RPBE gives the Mg₆Pt₅Cu(001) surface in P2/m (remark: on (001), with the saddle 0.09 eV below the gas) an Ea(H₂O(g) dissociative adsorption, RPBE) of 0.00 eV.

r²SCAN gives interstitial Ni in monoclinic CoGe in C2/m (remark: with one Co atom pushed out of its site) a ΔV_rel(Ni_i) of 7.3 Å³.

r²SCAN predicts that ErCoGe in Pnma (remark: 4f moments left out) has a magnetic moment of 0.00 μB/atom.

r2SCAN+rVV10 predicts that orthorhombic Bi₂SiO₅ in Cmc2₁ has an average volume per atom of 13.7 Å3/atom.

r2SCAN+rVV10 gives the Bi₂GeO₅(310) surface in Cmc2₁ an electron affinity at the semilocal level of 3.82 eV and an ionization potential (semilocal DFT) of 6.79 eV.

PBEsol gives the Sc₂MgO(10-14) surface in R-3m a vacuum work function of 3.34 eV.

r²SCAN predicts that ThOTe in P4/nmm has a magnetic moment of 0.00 μB/atom.

r²SCAN gives the TaRhGe(210) surface in Pnma a r²SCAN ΔE_ads(F) of -1.899 eV.

r2SCAN+rVV10 predicts that GaS in R-3m (remark: no self-trapped carrier was found) has a self-trapping energy EST of a hole of 0.00 eV.

r²SCAN predicts that the Ca₅MnO₆(201) surface in C2/m has a γ_surf of 0.94 J m⁻².

r2SCAN+U predicts that a Niᵢ center in CeMn₂Ge₄O₁₂ in P4/nbm has a ΔV_rel(Ni_i) of 20.5 Å³ and a change in total magnetic moment of the cell on adding one Ni atom of 4 Bohr magnetons.

r²SCAN predicts that a Cᵢ center in Zr₈C₄O₃ in C2/m (remark: with one O atom pushed out of its site) has a ΔV_rel(C_i) of 2.5 Å³.

r2SCAN+rVV10 predicts that the Ca₄Sb₂Te(100) surface in Fd-3m (remark: may be polar) has a γ_surf of 0.69 J m⁻².

DD-RSH-CAM with spin-orbit coupling predicts that Sb(BF4)F4 in Cmcm has a computed lowest direct band-to-band transition energy minus band gap in DD-RSH-CAM of 0.00 eV.

r²SCAN gives the (11-20) surface of ScTaN2 in P63/mmc (remark: on (11−20), O next to Sc and Ta, H to Ta) a dissociation barrier of adsorbed H₂O (r2SCAN) of 0.02 eV.

r2SCAN+rVV10 predicts that Cu₂CdSiSe₄ in Pmn2₁ has a flatness of the equilibrium crystal habit of 1.44, a percentage of total facet area from the dominant form in the equilibrium morphology of 42 %, a ⟨γ⟩_Wulff of 0.45 J m⁻² and a ΔEf (5 nm particle) of -0.371 eV atom⁻¹.